| compound | symmetry | method | span between the two doping limits [eV] |
|---|---|---|---|
| ordered AlAs0.25P0.75 | Amm2 | derived from HSE06, and from the study of doping limits (r2SCAN+rVV10, against HSE06's band edges) | 3.16 |
| InS3Sb | Pnma | derived from HSE06, and from the study of doping limits (r2SCAN+rVV10, against HSE06's band edges) | 1.15 |
| double perovskite Ba2InO6Ta | - | derived from HSE06, and from the study of doping limits (r2SCAN, against HSE06's band edges) | 2.95 |
| Cd5TeS4 | I-4m2 | derived from HSE06, and from the study of doping limits (r2SCAN, against HSE06's band edges) | 2.20 |
| As6BaPt4 | C2/c | derived from HSE06, and from the study of doping limits (r2SCAN, against HSE06's band edges) | 2.25 |
| CdZn3Se4 | P-43m | derived from HSE06, and from the study of doping limits (r2SCAN, against HSE06's band edges) | 2.81 |
| TlAgCdTe3 | Cm | derived from HSE06, and from the study of doping limits (r2SCAN+rVV10, against HSE06's band edges) | 0.11 |
| CaCd2SSe2 | Cmc21 | derived from HSE06, and from the study of doping limits (r2SCAN+rVV10, against HSE06's band edges) | 2.24 |
| ZnInAsTe | Pmn21 | derived from HSE06, and from the study of doping limits (r2SCAN+rVV10, against HSE06's band edges) | 1.10 |
| CuSbSe | Pnma | derived from HSE06, and from the study of doping limits (r2SCAN+rVV10, against HSE06's band edges) | 1.23 |
| ordered CdSe0.8S0.2 | P3m1 | derived from HSE06, and from the study of doping limits (r2SCAN, against HSE06's band edges) | 2.67 |
| CaLiSb | F-43m | derived from HSE06, and from the study of doping limits (r2SCAN, against HSE06's band edges) | -0.47 |
| Cd2PSb3Sn2 | C2 | derived from HSE06, and from the study of doping limits (r2SCAN, against HSE06's band edges) | 0.94 |
| OZn | F-43m | derived from HSE06, and from the study of doping limits (r2SCAN, against HSE06's band edges) | 4.46 |
| BeO2Zn | I-42d | derived from HSE06, and from the study of doping limits (r2SCAN, against HSE06's band edges) | 4.09 |
| β-NaFeO2-type GeN2Zn | - | derived from HSE06, and from the study of doping limits (r2SCAN, against HSE06's band edges) | 1.99 |
| Cu9SbAs2S12 | I-42m | derived from HSE06, and from the study of doping limits (r2SCAN, against HSE06's band edges) | 1.77 |
| ordered In0.75Ga0.25Sb | P-43m | derived from HSE06, and from the study of doping limits (r2SCAN+rVV10, against HSE06's band edges) | 1.63 |
| HgMgP4Si2 | I-4 | derived from HSE06, and from the study of doping limits (r2SCAN+rVV10, against HSE06's band edges) | 1.44 |
| Cu2CdSiSe3S | Cm | derived from HSE06, and from the study of doping limits (r2SCAN, against HSE06's band edges) | 0.79 |
| ordered Mg0.25Cd0.75Se | P-43m | derived from HSE06, and from the study of doping limits (r2SCAN+rVV10, against HSE06's band edges) | 2.59 |
| Cu2RbSe4Ta | Ama2 | derived from HSE06, and from the study of doping limits (r2SCAN+rVV10, against HSE06's band edges) | 2.16 |
| HfO4Sr2 | Pbam | derived from HSE06, and from the study of doping limits (r2SCAN, against HSE06's band edges) | 3.98 |
| ordered InSb0.25P0.75 | Amm2 | derived from HSE06, and from the study of doping limits (r2SCAN+rVV10, against HSE06's band edges) | 1.94 |
| ordered Hg0.25Zn0.75S | P-43m | derived from HSE06, and from the study of doping limits (r2SCAN+rVV10, against HSE06's band edges) | 2.29 |
| AsCdPSn | Cc | derived from HSE06, and from the study of doping limits (r2SCAN+rVV10, against HSE06's band edges) | 1.23 |
| CaMg2N2 | P-3m1 | derived from HSE06, and from the study of doping limits (r2SCAN, against HSE06's band edges) | 2.74 |
| Cu2GeHgS2Se2 | C2 | derived from HSE06, and from the study of doping limits (r2SCAN, against HSE06's band edges) | 0.61 |
| CuAu-ordered In0.5Ga0.5Sb | - | derived from HSE06, and from the study of doping limits (r2SCAN+rVV10, against HSE06's band edges) | 1.68 |
| Ga2MgS2Se2 | R-3m | derived from HSE06+D3, and from the study of doping limits (r2SCAN+rVV10, against HSE06's band edges) | 2.05 |
| As2O8Sr3 | R-3m | derived from HSE06, and from the study of doping limits (r2SCAN+rVV10, against HSE06's band edges) | 3.42 |
| As2BaGa2 | P21/c | derived from HSE06, and from the study of doping limits (r2SCAN, against HSE06's band edges) | 1.91 |